First-principles data

Within r2SCAN, W_i in amorphous LaAlO3 (charge state +5, ground-state site in each structural model, averaged over models) (remark: this method missed its lab check; a learned potential made the glass) is found to have a nearest-neighbor distance of W of 1.83 Å.
Within r2SCAN, an extra W atom in porous organosilicate glass (SiCOH) with two methyl groups to three Si (charge +2, mean over cells' lowest sites) (remark: this method missed its lab check; the glass is a bond-switching model) is found to have a nearest-neighbor distance of W of 1.67 Å.
Within r2SCAN, W_i in amorphous Si4O5N2 (charge state +1, ground-state site in each structural model, averaged over models) (remark: this method missed its lab check; a learned potential made the glass) is found to have a nearest-neighbor distance of W of 1.97 Å.